DFT results

Q: What does DFT (r2SCAN) give for the 121Sb Mössbauer spectrum of PdSbF6 [Fm-3m]?
A: The Sb isomer shift relative to InSb is 4.08 mm/s and the e²qQ for Sb is 0.00 mm/s.

Q: What does DFT (r2SCAN) give for the 121Sb Mössbauer spectrum of rhombohedral CuAuSbTe [R-3m, rhombohedral]?
A: The Sb isomer shift relative to InSb is -3.07 mm/s.

Task: estimate the DFT (r2SCAN) result for the 121Sb Mössbauer spectrum of Fe2Sb [P4/nmm].
Answer: Sb isomer shift relative to InSb 0.81 mm/s, e²qQ for Sb 3.04 mm/s, EFG Vzz (Sb) -6.94 ×10²¹ V/m² and antimony electric field gradient (EFG) asymmetry parameter 0.00

Q: What does DFT (r2SCAN) give for the 121Sb Mössbauer spectrum of orthorhombic Pd8ZnSb2 (palladium zinc antimonide) [Immm, orthorhombic]?
A: The Sb isomer shift relative to InSb is 1.87 mm/s, the e²qQ for Sb is 1.44 mm/s, the EFG Vzz (Sb) is -3.28 ×10²¹ V/m² and the antimony electric field gradient (EFG) asymmetry parameter is 0.02.

Task: estimate the DFT (r2SCAN) result for the 121Sb Mössbauer spectrum of semi-Heusler copper manganese antimonide.
Answer: Sb isomer shift relative to InSb 1.50 mm/s, e²qQ for Sb 0.08 mm/s, EFG Vzz (Sb) -0.178 ×10²¹ V/m² and antimony electric field gradient (EFG) asymmetry parameter 0.00

Task: estimate the r²SCAN+rVV10 result for the 121Sb Mössbauer spectrum of orthorhombic Bi3Sb (bismuth antimonide) [Pmm2, orthorhombic].
Answer: Sb isomer shift relative to InSb -2.17 mm/s, e²qQ for Sb -1.95 mm/s, EFG Vzz (Sb) 4.46 ×10²¹ V/m² and antimony electric field gradient (EFG) asymmetry parameter 0.54

Task: estimate the r²SCAN+rVV10 result for the 121Sb Mössbauer spectrum of tetragonal In15Bi4Sb (indium bismuth antimonide) [P4/mmm, tetragonal].
Answer: Sb isomer shift relative to InSb -2.85 mm/s and e²qQ for Sb -0.77 mm/s

Task: estimate the r²SCAN+rVV10 result for the 121Sb Mössbauer spectrum of cubic Cs2LiSbCl6 [Fm-3m, cubic].
Answer: Sb isomer shift relative to InSb -10.85 mm/s and e²qQ for Sb 0.00 mm/s

Q: What does DFT (r2SCAN) give for the 121Sb Mössbauer spectrum of triclinic Zn2MnSbO6 [P1, triclinic]?
A: The Sb isomer shift relative to InSb is 7.67 mm/s, the e²qQ for Sb is 3.91 mm/s, the EFG Vzz (Sb) is -8.92 ×10²¹ V/m² and the antimony electric field gradient (EFG) asymmetry parameter is 0.11.

Task: estimate the DFT (r2SCAN) result for the 121Sb Mössbauer spectrum of hexagonal Hf3Zr3IrSb2 (hafnium zirconium iridium antimonide) [P-62m, hexagonal].
Answer: Sb isomer shift relative to InSb 2.24 mm/s, e²qQ for Sb 0.48 mm/s, EFG Vzz (Sb) -1.10 ×10²¹ V/m² and antimony electric field gradient (EFG) asymmetry parameter 0.00

Task: estimate the DFT (r2SCAN) result for the 121Sb Mössbauer spectrum of CuMgSbSe3 [P21/m].
Answer: Sb isomer shift relative to InSb -6.73 mm/s, e²qQ for Sb 6.79 mm/s, EFG Vzz (Sb) -15.5 ×10²¹ V/m² and antimony electric field gradient (EFG) asymmetry parameter 0.23

Task: estimate the DFT (r2SCAN) result for the 121Sb Mössbauer spectrum of orthorhombic GdCdTiSbO7 [Imma, orthorhombic].
Answer: Sb isomer shift relative to InSb 8.39 mm/s, e²qQ for Sb -3.29 mm/s, EFG Vzz (Sb) 7.50 ×10²¹ V/m² and antimony electric field gradient (EFG) asymmetry parameter 0.56